[PBEsol] BaZrO3 (perovskite, 8 f.u. cell, 4 Sn in place of Zr), one quasi-random atomic arrangement, vanishing stress tensor, symmetry P2/m, pseudo-cubic axes a, b, c from shortest to longest (remark: the same calculation in PBEsol on the r2SCAN+rVV10 structure missed its lab check; its symmetry isn't settled): high-frequency dielectric constant along a = 4.77, optical dielectric constant along the b axis = 4.77, ε_∞ (E ∥ c) = 4.77
[PBEsol on r²SCAN+rVV10 geometries] 8-formula-unit SrTiO3 perovskite supercell with 2 Nd substituted for Sr and 2 Al for Ti, Cm (No. 8), single SQS cell at zero stress, a ≤ b ≤ c in the pseudocubic setting (remark: this method missed its lab check): high-frequency dielectric constant along a = 5.77, optical dielectric constant along the b axis = 5.73, ε_∞ (E ∥ c) = 5.73
[LDA] CaTiO3 (perovskite, 8 f.u. cell, 1 C in place of Ti), stress-free cell, P1, pseudocubic setting with a ≤ b ≤ c (remark: the same calculation in PBEsol on the r2SCAN+rVV10 structure missed its lab check): high-frequency dielectric constant along a = 5.48, optical dielectric constant along the b axis = 5.47, ε_∞ (E ∥ c) = 5.52
[PBEsol on r²SCAN+rVV10 geometries] perovskite BaZrO3 with 1 In and 1 Ta both substituting for Zr per 8 formula units, most favorable arrangement found, cell and ions relaxed, space group P-1, referred to pseudo-cubic axes a ≤ b ≤ c (remark: this method missed its lab check; its symmetry isn't settled): high-frequency dielectric constant along a = 4.91, optical dielectric constant along the b axis = 4.91, ε_∞ (E ∥ c) = 4.90
[PBEsol on r²SCAN+rVV10 geometries] (110) SrTiO3/SrHfO3 perovskite SL, stress-free P21 phase, 1 cation planes alternating with 3, pseudocubic frame with a ≤ b (remark: this method missed its lab check): high-frequency dielectric constant along a = 4.75, optical dielectric constant along the b axis = 4.75, ε_∞ (E ∥ c) = 4.60
[LDA] BaZrO3 perovskite with 1 Ca on Zr sites and 1 oxygen vacancy per 8 f.u., unstressed, most stable arrangement identified, Pm space group, pseudo-cubic notation with a ≤ b ≤ c (remark: the same calculation in PBEsol on the r2SCAN+rVV10 structure missed its lab check): high-frequency dielectric constant along a = 4.75, optical dielectric constant along the b axis = 4.72, ε_∞ (E ∥ c) = 4.81
[PBEsol on r²SCAN+rVV10 geometries] perovskite BaTiO3 with 2 N substituting for O and 1 O vacancy per 8 formula units, lowest-energy configuration found, zero stress, space group P1, pseudocubic axes with a ≤ b ≤ c (remark: this method missed its lab check): high-frequency dielectric constant along a = 6.24, optical dielectric constant along the b axis = 6.16, ε_∞ (E ∥ c) = 5.95
[PBEsol on r²SCAN+rVV10 geometries] perovskite BaZrO3 with 2 Nd substituting for Ba and 1 Ba vacancy per 8 formula units, lowest-energy ordering among those sampled, stress-free, SG Pmm2, pseudocubic lattice parameters ordered a ≤ b ≤ c (remark: this method missed its lab check): high-frequency dielectric constant along a = 4.83, optical dielectric constant along the b axis = 4.91, ε_∞ (E ∥ c) = 4.90
[LDA] a (110) superlattice of perovskite BaTiO3 and BaSnO3, 3 and 1 cation planes in turn, stress-free, space group Pmm2, pseudocubic axes a ≤ b (remark: the same calculation in PBEsol on the r2SCAN+rVV10 structure missed its lab check): high-frequency dielectric constant along a = 5.79, optical dielectric constant along the b axis = 5.79, ε_∞ (E ∥ c) = 5.43
[LDA] perovskite modification of LaLuO3, (111)-oriented film under -2% biaxial strain, space group P21/c, pseudocubic setting with a ≤ b ≤ c (remark: the same calculation in PBEsol on the r2SCAN+rVV10 structure missed its lab check): high-frequency dielectric constant along a = 4.53, optical dielectric constant along the b axis = 4.77, ε_∞ (E ∥ c) = 4.77
[PBEsol] Y-doped BaTiO3 perovskite with 1 Y on Ti sites and 1 interstitial hydrogen per 8 f.u., lowest-energy configuration found, zero stress, space group P1, pseudocubic axes with a ≤ b ≤ c (remark: the same calculation in PBEsol on the r2SCAN+rVV10 structure missed its lab check): high-frequency dielectric constant along a = 5.49, optical dielectric constant along the b axis = 5.34, ε_∞ (E ∥ c) = 5.21
[PBEsol] anatase TiO2 with 1 Sc for Ti and 1 Sb for Ti in 16 formula units, lowest arrangement found, stress-free, space group Pm, the ideal anatase cell's axes a ≤ b (remark: the same calculation in PBEsol on the r2SCAN+rVV10 structure missed its lab check): high-frequency dielectric constant along a = 6.41, optical dielectric constant along the b axis = 6.35, ε_∞ (E ∥ c) = 5.93